[DFT (PBE)] YAgO2 (space group P6_3/mmc), biaxially strained by +1.2% in the (0001) plane: strain-induced change in total energy = 2.425 meV/atom, average in-plane stress (tensile positive) = 2.083 GPa
[MACE-MPA-0 (machine-learned potential)] PtNi3GeSi3 (space group Pm), [100] axis strained uniaxially by +1%: strain-induced change in total energy = 0.530 meV/atom, longitudinal stress in uniaxial tension (+) or compression (−) = 1.274 GPa
[rSCAN] GaAs, biaxially strained by -0.75% in the (001) plane: strain-induced change in total energy = 1.037 meV/atom, average in-plane stress (tensile positive) = -0.964 GPa
[EAM (force field)] TiAl2 (space group Cmmm), +2% axial strain along [010] at fixed cross-section: strain-induced change in total energy = 3.626 meV/atom, longitudinal stress in uniaxial tension (+) or compression (−) = 3.384 GPa
[PET-OMat-S+D3(BJ) (machine-learned potential)] LaBiFe2O6 (space group R3), biaxially strained by -4.5% in the (11-20) plane: strain-induced change in total energy = 38.47 meV/atom, average in-plane stress (tensile positive) = -10.94 GPa
[DFT (PBEsol)] Pb4Se3Te (space group C2/m), +1.5% biaxial strain in the (100) plane, other dimensions held: strain-induced change in total energy = 4.414 meV/atom, average in-plane stress (tensile positive) = 1.578 GPa
[PET-OMat-S (machine-learned potential)] LiSb2 (space group Cmcm), biaxially strained by -0.75% in the (100) plane: strain-induced change in total energy = 0.445 meV/atom, average in-plane stress (tensile positive) = -0.371 GPa
[r2SCAN meta-GGA] SnS2, sheet, +3% biaxial strain in its plane: strain-induced change in total energy = 20.25 meV/atom, mean in-plane 2D stress (positive = tensile) = 2.615 N/m
[CHGNet 0.3.0 (machine-learned potential)] FeNiB2 (space group Pmn2_1), [100] axis strained uniaxially by +1.5%: strain-induced change in total energy = 0.814 meV/atom, longitudinal stress in uniaxial tension (+) or compression (−) = 2.062 GPa
[r2SCAN meta-GGA] NbW2Ta (space group P2/m), -2.4% (001) biaxial strain, out-of-plane dimension fixed (remark: doubtful): strain-induced change in total energy = 35.58 meV/atom
[DFT (PBE)] ZnSiO3 (space group C2/m), [010] axis strained uniaxially by +3%: strain-induced change in total energy = 7.083 meV/atom, longitudinal stress in uniaxial tension (+) or compression (−) = 7.492 GPa
[PET-OMat-S (machine-learned potential)] KNi2Se2 (space group I4/mmm), biaxially strained by +1.6% in the (001) plane: strain-induced change in total energy = 0.902 meV/atom, average in-plane stress (tensile positive) = 0.438 GPa
[DFT (PBE)] TaVNb2O10 (space group P1), -4.5% (010) biaxial strain, out-of-plane dimension fixed: strain-induced change in total energy = 55.49 meV/atom, average in-plane stress (tensile positive) = -13.06 GPa
[DFT-LDA] Mg2ZnO3 (space group P-3m1), [1-100] axis strained uniaxially by -0.8%: strain-induced change in total energy = 0.527 meV/atom, longitudinal stress in uniaxial tension (+) or compression (−) = -2.275 GPa
[SevenNet-l3i5 (machine-learned potential)] RuPtCu2Al8 (space group C2), +1% biaxial strain in the (001) plane: strain-induced change in total energy = 0.977 meV/atom, average in-plane stress (tensile positive) = 0.989 GPa
[GFN1-xTB (tight binding)] Ga2InN3 (space group P-3m1), +1% uniaxial strain along [11-20]: strain-induced change in total energy = 0.586 meV/atom, longitudinal stress in uniaxial tension (+) or compression (−) = 1.574 GPa